YCuW2O8 [P-1] | r2SCAN+SOC (remark: The undoped crystal's own electrons and holes change the coefficient by 10 μV/K or more up to 10¹⁸ per cm³ at 900 K, and the second set's often at heavier doping and lower temperature too. Those values hang on the gap, and on giving electrons and holes the same relaxation time. r2SCAN usually makes a gap too narrow. HSE06 gives these bands a gap of 2.35 eV) | thermoelectric power of the undoped crystal at 600 K -577 μV/K | thermoelectric power of the undoped crystal at 900 K -439 μV/K
BaAgBi [P6_3/mmc] | r2SCAN+SOC (remark: The undoped crystal's own electrons and holes change the coefficient by 10 μV/K or more up to 10¹⁹ per cm³ at 300 K, up to 10¹⁹ at 600 K and up to 10²⁰ at 900 K, and the second set's often at heavier doping and lower temperature too. Those values, of which some even have their sign reversed, hang on the overlap, and on giving electrons and holes the same relaxation time. r2SCAN can close a real gap) | thermoelectric power of the undoped crystal at 300 K -23 μV/K | thermoelectric power of the undoped crystal at 600 K -46 μV/K | thermoelectric power of the undoped crystal at 900 K -53 μV/K
AgCd2GaO4 [I-42m] | HSE06+SOC | thermoelectric power of the undoped crystal at 600 K -731 μV/K | thermoelectric power of the undoped crystal at 900 K -486 μV/K
TiCoBi [F-43m] | r2SCAN+SOC (remark: The undoped crystal's own electrons and holes change the coefficient by 10 μV/K or more up to 10¹⁹ per cm³ at 900 K, and the second set's often at heavier doping and lower temperature too. Those values hang on the gap, and on giving electrons and holes the same relaxation time. HSE06 gives these bands a gap of 1.10 eV) | thermoelectric power of the undoped crystal at 600 K 162 μV/K | thermoelectric power of the undoped crystal at 900 K 96 μV/K